Simulation summary

Calculations on the (11-20) facet of WC-type niobium nitride (13.3 Å film) with PBE yield a surface energy of 2.85 J/m².
Calculations on a Nb_W^{0} center (site 2 of 2) in ordered NbWSe2.5Te1.5 (space group P3m1, #156) (36-atom cell, from the pure elements) with rev-vdW-DF2 yield a defect formation energy of -1.04 eV.
With rev-vdW-DF2, we obtain for the (100) facet of W3Ti2 (space group C2/m, #12) (12.9 Å film) (remark: doubtful: it includes the strain energy of another functional's geometry) a surface energy of 3.49 J/m².
Calculations on ordered Ba0.5Sr0.5Cd2P2 (space group C2/m, #12) with r2SCANh yield a calculated bandgap energy of 1.78 eV.
Calculations on a 2D form of PtTeS with HSE06@PBE yield an E_vac − E_VBM of 5.06 eV.
Calculations on the (11-20) surface of ThPb (space group R-3m) (8.7 Å film) with r2SCAN+SOC yield a work function φ of 3.16 eV.
Calculations on ordered Cd0.25Zn0.75Se0.5Te0.5 (space group Cmm2, #35) with PBE yield a calculated bandgap energy of 0.65 eV.
Calculations on Cu3Au-type AuAg3 with PBE yield a formation enthalpy of -0.05 eV/atom.
Calculations on the (010) facet of Sc2MgGeO6 (space group P21/c, #14) (5.3 Å film) with HSE06 yield a calculated bandgap energy of 4.87 eV.
Calculations on PaYO4 (space group I41/amd, #141) with SevenNet-0 (machine-learned potential) yield a V/N of 13.1 Å³ per atom.
Calculations on the (100) facet of HgCd2F6 (space group Immm, #71) (3.8 Å film) with PBE+D3 yield an EA of 4.61 eV.
Calculations on the (11-20) surface of Ru2PtNi (space group P3m1) (4.0 Å film) with PBEsol yield a surface energy of 2.97 J/m².